DFT results

1. HCl-treated Al2O3(0001) (alpha phase, bare before treatment, 2.9 molecules adsorbed per nm²), 1.37 nm² slab cell: r²SCAN+rVV10 total number of ruptured back bonds in the cell 0.0
2. hydroxylated anatase TiO2(001) with a terminal OH coverage of 4.7 per nm², in which 4.7 OH per nm² have been replaced by Br, 1.28 nm² slab cell: r²SCAN+rVV10 total number of ruptured back bonds in the cell 0.0
3. 4H-SiC(0001), with one H on each top Si atom, after adsorbing 1.0 HCl per nm², 0.98 nm² slab cell: r²SCAN+rVV10 (remark: a rebuilt layer, which a real surface needn't reach; on the hexagonally stacked one of this polytype's two terraces) total number of ruptured back bonds in the cell 1
4. originally pristine α-quartz SiO2(0001) siloxane surface that has adsorbed 2.8 HCl per square nanometer, 1.44 nm² slab cell: r²SCAN+rVV10 (remark: a rebuilt layer, which a real surface needn't reach) total number of ruptured back bonds in the cell 4
5. wurtzite ZnO(0001), hydroxylated at 5.6 bridging OH per nm², with Br substituted for 3.7 OH per nm², 1.08 nm² slab cell: r²SCAN+rVV10 (remark: the polar slab has an unscreened field) total number of ruptured back bonds in the cell 0.0
6. H-terminated Si(110) (one H per top Si atom) with 2.4 H per nm² replaced by F, 1.25 nm² slab cell: r²SCAN+rVV10 total number of ruptured back bonds in the cell 0.0
7. rearranged form of bare β-Si3N4(0001), after replacing 2 N by 3 O at 2.7 places per nm², 1.50 nm² slab cell: r²SCAN+rVV10 (remark: a rebuilt layer, which a real surface needn't reach) total number of ruptured back bonds in the cell 3
8. initially bare α-MoO3(010), after adsorbing 10.8 HF per nm², 1.29 nm² cell: r²SCAN+rVV10 (remark: a rebuilt layer, which a real surface needn't reach; the slab may be too thin) total number of ruptured back bonds in the cell 10
9. F/Al(111) with 3.6 F atoms nm⁻² adsorbed on the originally clean surface, 0.83 nm² slab cell: r²SCAN+rVV10 (remark: a rebuilt layer, which a real surface needn't reach) total number of ruptured back bonds in the cell 7
10. rearranged configuration of F-bearing a-HfO2 after F-for-O substitution (0.8 O nm⁻², 2 F per O), 1.20 nm² slab cell: r²SCAN+rVV10 (remark: one patch of a glass that a learned potential made) total number of ruptured back bonds in the cell 0.0
11. initially bare TiN(100), after replacing 2.8 N per nm² by 3 Cl each, 0.71 nm² cell: r²SCAN+rVV10 (remark: a rebuilt layer, which a real surface needn't reach) total number of ruptured back bonds in the cell 3
12. reconstructed hydroxylated hexagonal La2O3(0001) with OH groups after adsorption of 1.7 HF/nm², 1.20 nm² slab cell: r²SCAN+rVV10 (remark: a rebuilt layer, which a real surface needn't reach) total number of ruptured back bonds in the cell 5
13. AlN(10-10), with one NH2 on each top Al and one H on each top N, after replacing 2.2 NH2 per nm² by F, 0.93 nm² slab cell: r²SCAN+rVV10 total number of ruptured back bonds in the cell 0.0
14. Mo(110) with 7.2 F atoms per nm² coadsorbed with a pre-existing (2×1) half monolayer of O in three-fold hollow sites, 1.12 nm² slab cell: r²SCAN+rVV10 (remark: a rebuilt layer, which a real surface needn't reach) total number of ruptured back bonds in the cell 4
15. Ir(111), with a quarter layer of O in fcc hollows (2×2), after adsorbing 3.9 Cl per nm², 1.02 nm² cell: r²SCAN+rVV10 total number of ruptured back bonds in the cell 0.0
16. I adsorbed on clean NiAl(110), coverage 1.1 nm⁻², 0.92 nm² slab cell: r²SCAN+rVV10 total number of ruptured back bonds in the cell 0.0
17. initially bare Ru(0001), after adsorbing 23.8 H per nm², 0.76 nm² cell: r²SCAN+rVV10 total number of ruptured back bonds in the cell 0.0
18. initially bare Cu(111), after adsorbing 13.7 F per nm², 0.66 nm² cell: r²SCAN+rVV10 (remark: a rebuilt layer, which a real surface needn't reach) total number of ruptured back bonds in the cell 15
19. initially bare Si0.5Ge0.5(100), with buckled dimers (p(2×2)), after adsorbing 0.8 HCl per nm², 1.23 nm² slab cell: r²SCAN+rVV10 (remark: one random arrangement of the alloy) total number of ruptured back bonds in the cell 0.0
20. initially bare C-type (bixbyite) In2O3(111) after 2-for-1 substitution of Br for O at 0.6 O sites per square nanometer, 1.78 nm² slab cell: r²SCAN+rVV10 total number of ruptured back bonds in the cell 0.0